DFT results

Crystal; Space group; System; Functional; Remark; Result
AuCuSb2; P-3m1; -; GGA-PBE; -; "N(E) within ~0.2 eV of EF 0.421 states/eV per atom; average Fermi velocity 8.099 10⁵ m/s; modulus of rigidity (Hill average) 19.98 GPa; Hill-averaged Young's modulus 55.32 GPa; elastic stiffness c11 104.1 GPa; elastic stiffness c12 75.35 GPa"
YScAs2; P4/mmm; (110) surface plane, t_film = 8.4 Å; GGA-PBE; doubtful; N(E) within ~0.2 eV of EF 0.088 states/eV per atom
ZrTaC2; P4/mmm; (110) surface plane, t_film = 4.6 Å; r²SCAN; -; N(E) within ~0.2 eV of EF 0.290 states/eV per atom
TaWSi4; Cmmm; (010) surface plane, t_film = 4.0 Å; GGA-PBE; -; N(E) within ~0.2 eV of EF 1.065 states/eV per atom
MoSi; P213; (001) surface, 9.7 Å film; optB86b-vdW; -; N(E) within ~0.2 eV of EF 0.715 states/eV per atom
MoGeSi; P21/m; (010) surface plane, t_film = 6.8 Å; GGA-PBE; -; N(E) within ~0.2 eV of EF 0.369 states/eV per atom
Na2CdPb; F-43m; -; r²SCAN; -; N(E) within ~0.2 eV of EF 0.141 states/eV per atom
MoReS4; Cm; -; optB88-vdW; -; N(E) within ~0.2 eV of EF 0.503 states/eV per atom
CSi3; P3m1; (11-20) surface plane, t_film = 5.1 Å; optB88-vdW; -; N(E) within ~0.2 eV of EF 0.538 states/eV per atom
rock-salt yttrium monoarsenide; Fm-3m; (001) surface plane, t_film = 11.5 Å; WC; -; N(E) within ~0.2 eV of EF 0.087 states/eV per atom
Ba-122 (barium iron arsenide); -; (101) surface plane, t_film = 11.3 Å; r²SCAN; doubtful; N(E) within ~0.2 eV of EF 0.965 states/eV per atom
TaW; -; (100) film, about 11 Å thick; WC; -; N(E) within ~0.2 eV of EF 1.070 states/eV per atom
CuSe2 (copper diselenide); Pnnm; (001) surface plane, t_film = 9.5 Å; GGA-PBEsol; -; N(E) within ~0.2 eV of EF 0.588 states/eV per atom
CoAuTl2Al2; R-3m; (11-20) surface plane, t_film = 4.2 Å; GGA-PBE; doubtful; N(E) within ~0.2 eV of EF 0.759 states/eV per atom
LuYNi2In; Amm2; (010) surface plane, t_film = 7.7 Å; GGA-PBE; -; N(E) within ~0.2 eV of EF 0.805 states/eV per atom
Ru2Si; Pnma; (001) surface, 14.8 Å film; GGA-PBEsol; -; N(E) within ~0.2 eV of EF 0.835 states/eV per atom
RuNiSi2; -; slab model of the (110) surface, ca. 8 Å thick, outermost ruthenium exchanged for iridium; r²SCAN+rVV10; -; N(E) within ~0.2 eV of EF 0.457 states/eV per atom
CoNiSi2; Pmn21; -; LDA; -; N(E) within ~0.2 eV of EF 0.317 states/eV per atom
IrRhPd2; C2/m; (010) surface plane, t_film = 8.1 Å; LDA; -; N(E) within ~0.2 eV of EF 1.611 states/eV per atom
hcp Al; P63/mmc; (10-10) surface, 7.4 Å film; GGA-PBEsol; doubtful; N(E) within ~0.2 eV of EF 0.479 states/eV per atom
TiWAsP; Imm2; (010) surface plane, t_film = 8.3 Å; GGA-PBEsol; -; N(E) within ~0.2 eV of EF 0.558 states/eV per atom
WSiC2; R3m; (11-20) surface, 4.7 Å film; GGA-PBEsol; -; N(E) within ~0.2 eV of EF 0.448 states/eV per atom
CsCl-type AgY; -; (110) surface plane, t_film = 7.6 Å; r²SCAN; -; N(E) within ~0.2 eV of EF 0.875 states/eV per atom
SrMn2P2; P-3m1; (11-20) surface, 7.5 Å film; LDA; -; "N(E) within ~0.2 eV of EF 0.656 states/eV per atom; spin polarization near the Fermi level 9.11 %; maximum spin magnetic moment on a single atom 2.425 Bohr magnetons"
CoFe; Pm-3m; (110) surface plane, t_film = 7.9 Å; r²SCAN; -; "N(E) within ~0.2 eV of EF 0.434 states/eV per atom; spin polarization near the Fermi level -39.33 %; maximum spin magnetic moment on a single atom 3.100 Bohr magnetons"
LaYSi; I4/mmm; -; GGA-PBEsol; -; "N(E) within ~0.2 eV of EF 1.292 states/eV per atom; modulus of rigidity (Hill average) 20.95 GPa; Hill-averaged Young's modulus 56.25 GPa; elastic stiffness c11 92.51 GPa; elastic stiffness c12 38.99 GPa; elastic stiffness c13 35.96 GPa"
Nb2W; Fmmm; (001) surface plane, t_film = 20.6 Å; GGA-PBE; -; N(E) within ~0.2 eV of EF 0.883 states/eV per atom
Y3Au2; P4/mbm; (100) surface plane, t_film = 12.1 Å; PW91; -; N(E) within ~0.2 eV of EF 1.150 states/eV per atom
GeSi4C; Cm; (010) surface, 5.4 Å film; LDA; -; N(E) within ~0.2 eV of EF 0.553 states/eV per atom
B1 indium mononitride; -; (001) surface plane, t_film = 18.6 Å; GGA-PBEsol; -; N(E) within ~0.2 eV of EF 0.051 states/eV per atom
alpha-CTa2; -; (11-20) surface plane, t_film = 6.2 Å; r²SCAN; -; N(E) within ~0.2 eV of EF 0.874 states/eV per atom
ordered CdS0.5Se0.5; P4/mmm; -; GGA-PBEsol; doubtful; N(E) within ~0.2 eV of EF 0.115 states/eV per atom